Computed values

We ran MS1 on the (001) surface of VP4 (C2/c) (10.8 Å film) and found that its near-Fermi-level density of states (DOS, window half-width ≈ 0.2 eV) is 0.406 states/eV per atom.

We ran GAM on a film with its surfaces parallel to the (0001) planes of In$_3$Au$_2$ (ca. 13 Å thick) and found that its near-Fermi-level density of states (DOS, window half-width ≈ 0.2 eV) is 0.407 states/eV per atom.

When the (010) surface plane of Bi$_2$Ti (No. 70) (7.6 Å thick) is calculated with LDA, the near-Fermi-level density of states (DOS, window half-width ≈ 0.2 eV) is 0.792 states/eV per atom.

When the (11$\bar{2}$0) surface plane of Co$_3$RhRu$_2$ (No. 156) (3.9 Å thick) is calculated with GGA-PBEsol, the near-Fermi-level density of states (DOS, window half-width ≈ 0.2 eV) is 1.291 states/eV per atom, the spin polarization near E$_F$ is -20.06 % and the highest spin moment of any atom is 1.938 μB.